Simulation summary

amorphous InGaZnO₄ cooled from the melt at 270 K/ps, H atom (neighbours Zn at 1.83 Å (which has 5 O), Ga at 2.04 Å (4 O); nearest O at 2.30 and 2.33 Å) with the most spin in its sphere at interstitial H (charge 0; as H on metal; nearest metals Zn at 1.8 Å, Ga at 2.0 Å, Zn at 2.7 Å, In at 3.1 Å and Ga at 3.1 Å)
functional: HSE06 on r2SCAN geometries
remark: a learned potential made the glass; the structure isn't a minimum in HSE06; this form is never the stable one in HSE06
¹H Fermi contact hyperfine coupling: 1072 MHz
smallest-magnitude principal value of the ¹H hyperfine tensor: 1066 MHz
¹H hyperfine interaction along the principal axis of second-strongest coupling: 1073 MHz
¹H hyperfine interaction along the principal axis of strongest coupling: 1077 MHz